First-principles data

Formula, Symmetry, Method, Result
CaLaAgF6, P3, DFT-r2SCAN, hole mass (in the ab plane) 22 m_e; hole mass (along c) 25 m_e
Mg1 Se1, P6₃/m, r2SCAN+rVV10, hole mass (in the ab plane) 5.0 m_e; hole mass (along c) 2.5 m_e
Cu1 Mn2 O24 P6 Ti3, P1, r2SCAN+U, effective density of valence states at 300 K 9.3e+20 per cm³; distance to the next valence band of its spin 0.83 eV; distance to the valence top of the other spin 0.65 eV
Ag3 La5, P6₃/mcm, DFT-r2SCAN, field gradient Vzz (Ag) -4.54 ×10²¹ V/m²; field gradient's asymmetry (Ag) 0.46
As2 Cs2 Na1 Tl1, Ibam, r2SCAN + SOC, r2SCAN gap with the coupling 0.84 eV
CoNi2Be3, Cmmm, DFT-r2SCAN, plasma frequency 4.98 eV; rms Fermi velocity 6.07 ×10⁵ m/s; resistivity times mean free path 13.7 ×10⁻¹⁶ Ω m²; lowest plasma frequency 4.89 eV; highest plasma frequency 5.08 eV; resistivity times mean free path along best axis 13.3 ×10⁻¹⁶ Ω m²
Y8GeAs3Te3, R-3m, r2SCAN+rVV10, unscreened plasma energy of free electrons 2.85 eV; least unscreened plasma energy over polarisations 2.33 eV; lowest plasmon 15.58 eV; sunlight absorbed by an opaque piece 63 %; daylight through a 10 nm film 55 %; width of hyperbolic range 0.00 eV
CaHg3, P63/mmc, DFT-r2SCAN, states at the Fermi level 0.41 per eV per atom
Ba1 Na2 O1 S1, Cmcm, DFT-r2SCAN, formation energy -1.81 eV/atom
Cu1 Ga1 Ti1 Zr1, F4̄3m, DFT-r2SCAN, plasma frequency 1.59 eV; rms Fermi velocity 2.03 ×10⁵ m/s; resistivity times mean free path 43.7 ×10⁻¹⁶ Ω m²
Cs2FeTe3, Cmcm, r2SCAN+rVV10, "sizes of spin moments (with spin-orbit coupling, Fe) 3.44 μB"
Ag2 Mg1 Zn10, Fmmm, DFT-r2SCAN, plasma frequency 6.25 eV; rms Fermi velocity 9.54 ×10⁵ m/s; resistivity times mean free path 13.2 ×10⁻¹⁶ Ω m²; lowest plasma frequency 5.60 eV; highest plasma frequency 7.05 eV; resistivity times mean free path along best axis 11.2 ×10⁻¹⁶ Ω m²